Computed values

1. TaTi2Sn2Se10 [C2/m, monoclinic], 2D sheet, N = 2 layers: rVV10 cleavage energy 0.41 J/m2
2. CsRbTlSb [Imm2, orthorhombic], (010) slab, t_film = 12.4 Å: HSEsol ionization potential 2.03 eV